Simulation summary

As measured, Zr0.8Y0.4O2.2 (alloy, cubic, Fm-3m) has a density of 5.75 g/cm³ (single crystal, 298 K). DFT (PBE) gives Y2Zr4O11 (space group Cm) a mass density of 5.66 g/cm3, a decomposition energy (negative if stable) of -3 meV atom⁻¹ and a cohesive energy of 7.46 eV per atom.
As measured, BiVO4 (pucherite, Pbcn) has a density of 6.57 g/cm³ (calculated from X-ray cell). DFT (PBE) predicts that BVO (space group P3_221) has a mass density of 4.86 g/cm3, a decomposition energy (negative if stable) of 23 meV atom⁻¹ and a cohesive energy of 5.36 eV per atom.